crystal & space group & case & functional & remark & result \\
\hline
Hf3SiO8 & P-43m, cubic & - & hybrid DFT (HSE06) & - & theoretical band gap 6.0 eV \\
LaScO3 & P6_3/mmc, hexagonal & - & hybrid DFT (HSE06) & - & net moment 0.0 μB/atom \\
Sc3As2S & Immm, orthorhombic & - & r2SCAN+rVV10 & - & theoretical band gap 0.0 eV \\
BaCu2SnS4 & C222_1, orthorhombic & - & DFT (r2SCAN) & - & shear modulus 16 GPa; Young's modulus 41 GPa \\
Co4Sn7Ge & Amm2 & - & DFT (r2SCAN) & - & shear modulus 63 GPa; Young's modulus 158 GPa \\
Rb2InGaF6 & Fm-3m, cubic & - & DFT (r2SCAN) & - & bulk modulus 43 GPa \\
Sr3Ru8O18 & C2/m & - & DFT (r2SCAN) & - & net moment 0.3 μB/atom \\
Li2Sr2Mg2SiTe3 & P-3m1, trigonal & - & DFT (r2SCAN) & - & shear modulus 27 GPa; Young's modulus 65 GPa \\
CsBaRu2Ir2As4 & P-4m2 & - & DFT (r2SCAN) & - & volume 23 Å³/atom \\
Cs7In8Sb8As3Te & P2_1, monoclinic & - & r2SCAN+rVV10 & - & energy of formation -0.5 eV/atom \\
BaPt12 & I4/mmm, tetragonal & (110) face & DFT (r2SCAN) & - & surface energy 1.5 J/m2 \\
ErPt5Ga2 & I4/mmm, tetragonal & (001) face & DFT (r2SCAN) & - & work function 4.2 eV \\
Na5WSbSe8 & P-4 & (102) surface & r2SCAN+rVV10 & perhaps lowered by a distortion & surface energy 0.4 J/m2 \\
Cu2CdGeTe2Se2 & C2, monoclinic & - & r2SCAN+rVV10 & - & net moment 0.0 μB/atom \\
NiPd2B & Pnma & - & DFT (r2SCAN) & - & energy of formation -0.2 eV/atom \\
SrAs & P-62m, hexagonal & - & DFT (r2SCAN) & - & shear modulus 27 GPa; Young's modulus 66 GPa \\
RuSn4Te2 & P-3m1 & - & DFT (r2SCAN) & the magnetic order is undecided & largest atomic moment 0.39 μB; magnetisation 0.05 T; size of the spin polarisation at Fermi level 7 %; lead of parallel spins over the best other order 2 meV per magnetic atom \\
CsAsO3 & P2_1/c, monoclinic & - & hybrid DFT (HSE06) & - & theoretical least direct gap 5.68 eV \\
TiNi15Cu14H16 & P4 & - & DFT (r2SCAN) & - & energy of formation 0.0 eV/atom \\
Ga2GeSiSe2 & R-3m, rhombohedral & - & r2SCAN+rVV10 & - & bulk modulus 39 GPa \\
CaIr2Si2 & P4/nmm, tetragonal & (001) face & DFT (r2SCAN) & - & surface energy 1.4 J/m2 \\
Ca7SnNb8F48 & P1 & - & DFT (r2SCAN) & - & density 2.88 g/cm³; energy above competing phases 45 meV/atom; cohesive energy 5.27 eV/atom \\
LaNi2Si2 & I4/mmm, tetragonal & (112) face, ISPIN = 1 & DFT (r2SCAN) & - & surface energy 1.4 J/m2 \\
CdCO2I2 & P2_1/c, monoclinic & - & hybrid DFT (HSE06) & - & theoretical least direct gap 3.46 eV \\